First-principles data

We ran PBE on Ag₂AlGaO₄ [P6̄m2] (biaxial ε_∥ = +0.8%, (101̄0) plane) and found that its volume is 12 Å³/atom.

Experimentally, unstrained AlN (2H, P63mc) has a band gap of 6.2 eV (direct). When wurtzite AlN [P63mc] (+1.5% biaxial strain in the (0001) plane, other dimensions held) is calculated with GW (G₀W₀@PBE), the calculated smallest direct gap is 5.126 eV.

When CuO₂Zn [P4̄m2] (biaxial ε_∥ = +2%, (001) plane) is calculated with LDA, the lattice constant a is 3.236 Å, the lattice constant c is 8.465 Å, the density is 6.030 g/cm³, the mean distance to the nearest neighbour is 1.927 Å, the shortest distance from O to its first shell of neighbours is 1.902 Å and the longest distance from O to its first shell of neighbours is 1.956 Å.

When C₂K₂MgO₆ [R3̄m] is calculated with LDA+U, the volume is 11 Å³/atom.

We ran PBE+D3(BJ) on LaAlSe3 [I-4m2] and found that its formation energy is -1.3 eV/atom.

When KYHf2O6 [Amm2] is calculated with MACE-MPA-0 (machine-learned potential), the lowest optical phonon at the zone centre (negative if imaginary) is -51.23 cm⁻¹.

Experimentally, LiPZn (F-43m) has a = 5.76 Å (filled zincblende). We ran PBEsol on Nowotny–Juza LiPZn and found that its density is 3.756 g/cm³, its mean distance to the nearest neighbour is 2.457 Å, its lattice constant a is 5.674 Å and its mean distance from the P site to its 8 nearest neighbours is 2.457 Å.

When 2H-AgCoO₂ [P6₃/mmc] is calculated with PET-OMat-S (machine-learned potential) (remark: without LO-TO splitting), the highest zone-center phonon frequency is 655 cm-1.